Computed values

Li6NI2Br (I4/m) by r²SCAN => m*_DOS (electrons) 0.33 m0, conduction band effective density of states Nc at 300 K 4.8e+18 cm⁻³, energy distance from the lowest conduction band to the next 0.61 eV, hole effective mass mp* 7.7 m0, density of states effective mass of holes 8.9 m0, hole effective density of states (Nv) at 300 K 6.6e+20 cm⁻³
Ba4Ru3O10 (Cmce) by r²SCAN => m*_DOS (electrons) 10 m0, conduction band effective density of states Nc at 300 K 8.1e+20 cm⁻³, gap to the next-higher conduction band in the same spin channel 0.00 eV, hole effective mass mp* 6.5 m0, density of states effective mass of holes 12 m0, hole effective density of states (Nv) at 300 K 1e+21 cm⁻³
Rb3DyHo2O6 (C2/m) by r²SCAN => m*_DOS (electrons) 1.3 m0, conduction band effective density of states Nc at 300 K 3.7e+19 cm⁻³, energy distance from the lowest conduction band to the next 0.91 eV, hole effective mass mp* 2.3 m0, density of states effective mass of holes 6.7 m0, hole effective density of states (Nv) at 300 K 4.3e+20 cm⁻³
Cs2AgH3 (C2/c) by r²SCAN => m*_DOS (electrons) 0.69 m0, conduction band effective density of states Nc at 300 K 1.4e+19 cm⁻³, energy distance from the lowest conduction band to the next 1.00 eV, hole effective mass mp* 2.4 m0, density of states effective mass of holes 6.5 m0, hole effective density of states (Nv) at 300 K 4.1e+20 cm⁻³
Na2CuF4 (P21/c) by r²SCAN => m*_DOS (electrons) 31 m0, conduction band effective density of states Nc at 300 K 4.3e+21 cm⁻³, gap to the next-higher conduction band in the same spin channel 0.00 eV, density of states effective mass of holes 32 m0, hole effective density of states (Nv) at 300 K 4.6e+21 cm⁻³, E(VB) − E(VB−1) in the spin channel of the valence-band maximum 0.00 eV
Tl2SeBr2Cl4 (I4/mmm) by r²SCAN+rVV10 => m*_DOS (electrons) 1.3 m0, conduction band effective density of states Nc at 300 K 3.5e+19 cm⁻³, energy distance from the lowest conduction band to the next 1.15 eV, hole effective mass mp* 2.2 m0, density of states effective mass of holes 3.1 m0, hole effective density of states (Nv) at 300 K 1.4e+20 cm⁻³
KMnSe2 (P-1) by r²SCAN+rVV10 => m*_DOS (electrons) 4.8 m0, conduction band effective density of states Nc at 300 K 2.6e+20 cm⁻³, gap to the next-higher conduction band in the same spin channel 0.08 eV, hole effective mass mp* 1.9 m0, density of states effective mass of holes 4.1 m0, hole effective density of states (Nv) at 300 K 2.1e+20 cm⁻³
CaTi(PO4)2 (C2/c) by r²SCAN => m*_DOS (electrons) 11 m0, conduction band effective density of states Nc at 300 K 9.3e+20 cm⁻³, energy distance from the lowest conduction band to the next 0.00 eV, hole effective mass mp* 5.6 m0, density of states effective mass of holes 8.1 m0, hole effective density of states (Nv) at 300 K 5.7e+20 cm⁻³
Cs6H2Br3Cl (C2/m) by r²SCAN+rVV10 => m*_DOS (electrons) 0.98 m0, conduction band effective density of states Nc at 300 K 2.5e+19 cm⁻³, energy distance from the lowest conduction band to the next 0.33 eV, hole effective mass mp* 16 m0, density of states effective mass of holes 12 m0, hole effective density of states (Nv) at 300 K 1e+21 cm⁻³
Tl2ThSnTe4 (P2/m) by r²SCAN+rVV10 => m*_DOS (electrons) 3.2 m0, conduction band effective density of states Nc at 300 K 1.5e+20 cm⁻³, energy distance from the lowest conduction band to the next 0.14 eV, hole effective mass mp* 0.28 m0, density of states effective mass of holes 0.35 m0, hole effective density of states (Nv) at 300 K 5.3e+18 cm⁻³
Li2VWO6 (P1) by r²SCAN+U => m*_DOS (electrons) 4.4 m0, conduction band effective density of states Nc at 300 K 2.4e+20 cm⁻³, gap to the next-higher conduction band in the same spin channel 0.08 eV, hole effective mass mp* 8.2 m0, density of states effective mass of holes 9.7 m0, hole effective density of states (Nv) at 300 K 7.6e+20 cm⁻³
Cs2CdSnTe4 (I-42m) by r²SCAN+rVV10 => m*_DOS (electrons) 0.40 m0, conduction band effective density of states Nc at 300 K 6.4e+18 cm⁻³, energy distance from the lowest conduction band to the next 1.96 eV, hole effective mass mp* 0.91 m0, density of states effective mass of holes 1.6 m0, hole effective density of states (Nv) at 300 K 5.2e+19 cm⁻³
Mn6O11F (P1) by r²SCAN+U => m*_DOS (electrons) 2.7 m0, conduction band effective density of states Nc at 300 K 1.1e+20 cm⁻³, gap to the next-higher conduction band in the same spin channel 0.04 eV, hole effective mass mp* 2.0 m0, density of states effective mass of holes 3.6 m0, hole effective density of states (Nv) at 300 K 1.7e+20 cm⁻³
V2O3F (Cmcm) by r²SCAN+U => m*_DOS (electrons) 1.6 m0, conduction band effective density of states Nc at 300 K 5.3e+19 cm⁻³, gap to the next-higher conduction band in the same spin channel 0.11 eV, ΔE from CBM to opposite-spin CBM 1.22 eV, hole effective mass mp* 2.5 m0, density of states effective mass of holes 1.7 m0
AgCd5Cl12 (C2/m) by r²SCAN+rVV10 => m*_DOS (electrons) 16 m0, conduction band effective density of states Nc at 300 K 1.7e+21 cm⁻³, gap to the next-higher conduction band in the same spin channel 2.96 eV, hole effective mass mp* 37 m0, hole effective mass parallel to the layers 34 m0, density of states effective mass of holes 14 m0
Na2Ca3PuS6 (C2/m) by r²SCAN => m*_DOS (electrons) 5.8 m0, conduction band effective density of states Nc at 300 K 3.5e+20 cm⁻³, gap to the next-higher conduction band in the same spin channel 0.26 eV, ΔE from CBM to opposite-spin CBM 1.18 eV, hole effective mass mp* 1.3 m0, density of states effective mass of holes 0.87 m0